First-principles data

With r2SCAN+U, we obtain for VB2O4 (C2/c) a K0 of 203 GPa. Calculations on Cu2HgSnSe2S2 (C2, #5) with r²SCAN yield a K0 of 65 GPa. Calculations on TlCrTe2 (R-3m, #166) with r2SCAN+rVV10 yield a K0 of 43 GPa. Experiment gives WO3 (P21/c) a bulk modulus of 27 GPa. With r2SCAN+U, we obtain for WO3 (P213, #198) a K0 of 99 GPa. With r²SCAN, we obtain for Li6Zn6SbO4(AsO4)5 (P1) a K0 of 76 GPa. Calculations on Tl11AgSr12Br24Cl12 (Cm, #8) with r2SCAN+rVV10 yield a K0 of 24 GPa. With r2SCAN+rVV10, we obtain for AlV2O6F·2H2O (C2/m, #12) a K0 of 33 GPa. With r2SCAN+rVV10, we obtain for AgSbS (Pnma, #62) a K0 of 50 GPa. Calculations on Pt2ZnAl2Si (I-42d, #122) with r²SCAN yield a K0 of 148 GPa. In the lab, CuI (F-43m) shows a bulk modulus of 35.5 GPa. Calculations on γ-CuI (F-43m) with r2SCAN+rVV10 yield a K0 of 47 GPa. With r²SCAN, we obtain for CuPt3O4 (Pm-3n) a K0 of 227 GPa. With r2SCAN+rVV10, we obtain for SiPCl (R3m) a K0 of 31 GPa. Calculations on Pd5Pt4Bi (I4/mmm, #139) with r²SCAN yield a K0 of 189 GPa. Calculations on ZnNiPt3O8 (R-3m, #166) with r2SCAN+U yield a K0 of 104 GPa. With r2SCAN+U, we obtain for MnVO4 (C2/c, #15) a K0 of 75 GPa. With r2SCAN+rVV10, we obtain for Ta3SbSe3 (P63/m, #176) a K0 of 86 GPa.